{"compound": "TiCuGaAl", "space_group": "Pmmm", "system": "constrained to the HfCuGaAl lattice", "method": "PBEsol", "lowest zone-centre optic mode frequency (negative when imaginary) [cm^-1]": 105.8, "electron-phonon coupling constant λ": 0.235, "electronic mean free path at T = 300 K [nm]": 9.453}
{"compound": "Ba2IrO4", "space_group": "I4/mmm", "system": "+1% biaxial strain in the (110) plane", "method": "PET-MAD-S 1.6 (machine-learned potential)", "lowest zone-centre optic mode frequency (negative when imaginary) [cm^-1]": 93.37}